Simulation summary

formula & symmetry & case & theory & result \\
\hline
YAl₆ intermetallic & P4/nbm & La_Y, on 1 of 4 sublattice sites & r²SCAN & lattice constant a 5.890 Å; lattice constant c 7.899 Å; mean distance from the doped site to its 12 nearest neighbours 3.217 Å; change in volume per atom 1.501 % \\
YSc₄In₂N₇ (yttrium scandium indium nitride) & C2/m & Lu_Sc (site 1 of 2), x_Lu = 25% & HSE06 & lattice constant a 10.74 Å; lattice constant b 3.286 Å; lattice constant c 9.901 Å; mean distance from the doped site to its 6 nearest neighbours 2.334 Å; change in volume per atom 2.559 % \\
ordered Hg₀.₅Zn₀.₅Te & P2 & Au_Hg (site 1 of 2), on 1 of 6 sublattice sites & r²SCAN & lattice constant a 6.331 Å; lattice constant b 6.254 Å; lattice constant c 9.996 Å; mean distance from the doped site to its 4 nearest neighbours 2.736 Å; change in volume per atom -1.505 % \\
Hf₃Se (hafnium selenide) & Cmcm & Zr_Hf (15-fold site), on 1 of 18 sublattice sites & r²SCAN & lattice constant a 3.572 Å; lattice constant b 10.24 Å; lattice constant c 8.765 Å; mean distance from the doped site to its 15 nearest neighbours 3.256 Å; change in volume per atom 0.156 % \\
AlB2-type HfB₂ & P6/mmm & Al_Hf, x_Al = 12.5% & r²SCAN & lattice constant a 3.111 Å; lattice constant c 3.485 Å; mean distance from the doped site to its 12 nearest neighbours 2.482 Å; change in volume per atom -1.444 % \\
ordered Mg₀.₆Hg₀.₄Se & I4̄m2 & P_Se (next to 4 Hg), on 1 of 25 sublattice sites & r²SCAN & lattice constant a 4.258 Å; lattice constant c 30.20 Å; mean distance from the doped site to its 4 nearest neighbours 2.452 Å; change in volume per atom -0.659 % \\
YSc₄N₅ (yttrium scandium nitride) & R3̄m & O_N (site 1 of 3), on 1 of 15 sublattice sites & r²SCAN & lattice constant a 3.240 Å; lattice constant c 39.72 Å; mean distance from the doped site to its 6 nearest neighbours 2.361 Å; change in volume per atom -0.407 % \\
AgTl₃Te₂ (silver thallium telluride) & P2₁/c & Hg_Tl (12-fold site), on 1 of 12 sublattice sites & r²SCAN & lattice constant a 11.09 Å; lattice constant b 7.577 Å; lattice constant c 10.05 Å; mean distance from the doped site to its 12 nearest neighbours 3.623 Å; change in volume per atom -0.993 % \\